Calculated properties

LaMoO4 (space group I41/amd, no. 141)
functional: r2SCAN+rVV10
V/N: 16 A^3/atom